DFT results

Calculations on SrTa2F11 (Ibam, no. 72) with r2SCAN yield a density of electronic states at εF of 0.064 per eV per atom. With r2SCAN, we obtain for Zr3Ru2Pt (P4/mmm, no. 123) a density of electronic states at εF of 0.64 per eV per atom. With r2SCAN, we obtain for La3B2N4 (Immm) a density of electronic states at εF of 0.12 per eV per atom. With r2SCAN, we obtain for Eu3IrO7 (Cmcm, no. 63) a density of electronic states at εF of 0.59 per eV per atom. Calculations on ZrIr7 (Fm-3m) with r2SCAN yield a density of electronic states at εF of 0.60 per eV per atom. Calculations on Ir5ZnAl4 (P4/mmm, no. 123) with r2SCAN yield a density of electronic states at εF of 0.13 per eV per atom. With r2SCAN, we obtain for LaAg2Zn3 (Cmcm, no. 63) a density of electronic states at εF of 0.54 per eV per atom. Calculations on Ta2MnFe5B2 (P4/mbm, no. 127) with r2SCAN yield a density of electronic states at εF of 0.60 per eV per atom. Calculations on UMn2Al10 (Cmcm, no. 63) with r2SCAN yield a density of electronic states at εF of 0.48 per eV per atom. With r2SCAN, we obtain for Ca4MgCu (F-43m) a density of electronic states at εF of 0.94 per eV per atom. Calculations on Ba2Pd4PtBi3 (P-4m2) with r²SCAN+rVV10 yield a density of electronic states at εF of 0.57 per eV per atom. Calculations on Ca3PtAu3 (C2/m, no. 12) with r2SCAN yield a density of electronic states at εF of 0.31 per eV per atom.